First-principles data

The (0001) facet of hexagonal LaBr$_{3}$ (film 20.0 angstroms in thickness) was studied in sX-LDA, where its ionisation energy equals 7.36 eV.

Within DFT-PBEsol, a neutral S vacancy in a sheet of AlSCl (36-atom cell) (remark: doubtful) is found to have an ionisation energy of 7.66 eV.

Within HSEsol, neutral antisite S on the Se sublattice in a sheet of Hf$_{3}$S$_{3}$Se$_{2}$Te (cell size N$_{atoms}$ = 36) (remark: doubtful) is found to have an ionisation energy of 6.10 eV.

The (110) facet of zinc-blende BeO (film 10.8 angstroms in thickness) was studied in rMGGAC, where its ionisation energy equals 7.67 eV.